Simulation summary

HSE06 gives HfTiNi [Pnma] a Hill shear modulus of 51.15 GPa, an aggregate Young's modulus Y (VRH) of 137.4 GPa, a Hill-averaged Poisson ratio of 0.344, a polycrystalline P-wave velocity of 4.743 km/s, an aggregate shear-wave velocity V_S of 2.316 km/s and an elastic-constant Debye temperature T_D of 304.0 K.
PET-OMat-S (machine-learned potential) gives Rh4Ni5 [I4/mmm] a Hill shear modulus of 98.98 GPa, an aggregate Young's modulus Y (VRH) of 255.5 GPa, an elastic stiffness constant C11 of 352.6 GPa, an elastic stiffness constant C12 of 104.5 GPa, an elastic stiffness constant C13 of 161.5 GPa and an elastic stiffness constant C33 of 272.3 GPa.
MACE-MPA-0 (machine-learned potential) gives VPd4Si5 [P3m1] a Hill shear modulus of 18.05 GPa, an aggregate Young's modulus Y (VRH) of 51.76 GPa, an elastic stiffness constant C11 of 137.3 GPa, an elastic stiffness constant C12 of 124.2 GPa, an elastic stiffness constant C13 of 113.3 GPa and an elastic stiffness constant C33 of 227.1 GPa.
r2SCAN gives BeAg2GeS4 [I-42m] (in the BeAg2SnS4 lattice) a Hill shear modulus of 25.73 GPa, an aggregate Young's modulus Y (VRH) of 66.31 GPa, an elastic stiffness constant C11 of 70.90 GPa, an elastic stiffness constant C12 of 39.73 GPa and an elastic stiffness constant C13 of 40.90 GPa.
MACE-MPA-0 (machine-learned potential) gives PtNi3Ge4 [Pm] a Hill shear modulus of 48.56 GPa, an aggregate Young's modulus Y (VRH) of 128.9 GPa, a Hill-averaged Poisson ratio of 0.327, a polycrystalline P-wave velocity of 4.480 km/s, an aggregate shear-wave velocity V_S of 2.270 km/s and an elastic-constant Debye temperature T_D of 310.1 K.
PET-OMat-S (machine-learned potential) predicts that CrCo8 [I4/mmm] has a Hill shear modulus of 106.3 GPa, an aggregate Young's modulus Y (VRH) of 260.1 GPa, an elastic stiffness constant C11 of 328.5 GPa, an elastic stiffness constant C12 of 27.32 GPa, an elastic stiffness constant C13 of 115.4 GPa and an elastic stiffness constant C33 of 237.0 GPa.
MACE-MPA-0 (machine-learned potential) predicts that MgTlO6Br [P-31c] has a Hill shear modulus of 40.00 GPa, an aggregate Young's modulus Y (VRH) of 105.9 GPa, a maximum zone-centre phonon frequency ω_max of the modelled cell of 593.4 cm^-1, a total energy with respect to the P312-ordered phase of -6.648 meV/atom, a Hill-averaged Poisson ratio of 0.324 and a polycrystalline P-wave velocity of 4.995 km/s.
rigid-ion Morse (force field) gives lithium metagermanate (Li2GeO3) [Cc] a Hill shear modulus of 31.19 GPa, an aggregate Young's modulus Y (VRH) of 80.81 GPa, a Hill-averaged Poisson ratio of 0.296, a polycrystalline P-wave velocity of 5.603 km/s, an aggregate shear-wave velocity V_S of 3.019 km/s and an elastic-constant Debye temperature T_D of 452.8 K.